Computed values

a-In-Zn-O (cation ratio In:Zn = 1:1), Zn atom (bonded to 4 O; 3.65 Å from the defect) (the higher in coupling of 2 such) at an O vacancy (charge 0; the missing O was bonded to 1 In and 2 Zn; nearest metals Zn at 1.4 Å, Zn at 1.7 Å, In at 1.9 Å, Zn at 3.4 Å and Zn at 3.5 Å) by r2SCAN meta-GGA (remark: such values missed their lab check; a learned potential made the glass) -> ⁶⁷Zn quadrupolar coupling constant C_Q 25.3 MHz, electric-field-gradient (EFG) asymmetry η 0.57
a-InGaZnO (In:Ga:Zn = 3:1:1), Zn atom (bonded to 4 O; 2.69 Å from the defect) at an O vacancy holding one H (charge +1; as H on metal; the missing O was bonded to 2 In, 1 Ga and 1 Zn; nearest metals Ga at 1.8 Å, Zn at 2.3 Å, In at 2.6 Å, In at 2.9 Å and In at 3.1 Å) by r2SCAN meta-GGA (remark: such values missed their lab check; a learned potential made the glass; the sign means little, as η is near 1) -> ⁶⁷Zn quadrupolar coupling constant C_Q 18.8 MHz, electric-field-gradient (EFG) asymmetry η 0.97
amorphous In-Zn oxide (In:Zn = 1:3), Zn atom (bonded to 4 O at 1.89 to 2.04 Å), defect-free, quenched sample 6 by LAK on r2SCAN geometries (remark: such values missed their lab check; a learned potential made the glass) -> ⁶⁷Zn quadrupolar coupling constant C_Q 24.0 MHz
amorphous In-Zn oxide (In:Zn = 2:1), Zn atom (bonded to 4 O; 3.61 Å from the defect) at an O vacancy with one H 3.7 Å away (charge -1; as H on metal; the missing O was bonded to 1 In and 2 Zn; the metals nearest to the vacant site are Zn at 1.7 Å, In at 1.8 Å, Zn at 1.8 Å, Zn at 3.0 Å and In at 3.4 Å) by r2SCAN meta-GGA (remark: such values missed their lab check; a learned potential made the glass; it may ionize in a larger cell; metals trap two of the electrons, and in HSE06 such forms are almost never as stable as charge +1) -> ⁶⁷Zn quadrupolar coupling constant C_Q 13.8 MHz, electric-field-gradient (EFG) asymmetry η 0.60
amorphous Ga-Zn oxide (Ga:Zn = 1:1), Zn atom (bonded to 4 O; 2.69 Å from the defect) at interstitial H (charge +1; as a hydroxyl; nearest metals Ga at 2.4 Å, Zn at 2.7 Å, Ga at 2.8 Å, Zn at 2.8 Å and Ga at 3.4 Å) by r2SCAN meta-GGA (remark: such values missed their lab check; a learned potential made the glass; the sign means little, as η is near 1) -> ⁶⁷Zn quadrupolar coupling constant C_Q -25.9 MHz, electric-field-gradient (EFG) asymmetry η 0.98
a-Ga-Zn-O (cation ratio Ga:Zn = 1:5), Zn atom (bonded to 4 O; 3.98 Å from the defect) at an O vacancy (charge 0; the missing O was bonded to 4 Zn; nearest metals Zn at 1.3 Å, Zn at 1.7 Å, Zn at 1.8 Å, Zn at 2.9 Å and Zn at 3.5 Å) by r2SCAN meta-GGA (remark: such values missed their lab check; a learned potential made the glass) -> ⁶⁷Zn quadrupolar coupling constant C_Q 31.1 MHz, electric-field-gradient (EFG) asymmetry η 0.25
underdense amorphous InGaZnO<sub>4</sub> of density 5.24 g/cm³, Zn atom (bonded to 4 O; 3.09 Å from the defect) at interstitial H (charge +1; as a hydroxyl; nearest metals Zn at 2.5 Å, In at 2.7 Å, Zn at 3.0 Å, Zn at 3.1 Å and Ga at 3.4 Å) by LAK on r2SCAN geometries (remark: such values missed their lab check; a learned potential made the glass; includes a lasting rearrangement of the glass) -> ⁶⁷Zn quadrupolar coupling constant C_Q 25.4 MHz
a-InGaZnO (In:Ga:Zn = 1:3:6), Zn atom (neighbours O at 1.89, 1.95 and 2.02 Å; H at 1.71 Å; nearest metal Zn at 2.86 Å; 1.71 Å from the defect) at interstitial H (charge -1; as H on metal; nearest metals Zn at 1.7 Å, Zn at 1.8 Å, Zn at 1.9 Å, Zn at 2.4 Å and Ga at 3.1 Å) by r2SCAN meta-GGA (remark: such values missed their lab check; a learned potential made the glass; usually not the lowest form at this charge; includes a lasting rearrangement of the glass; the sign means little, as η is near 1) -> ⁶⁷Zn quadrupolar coupling constant C_Q -27.0 MHz, electric-field-gradient (EFG) asymmetry η 0.99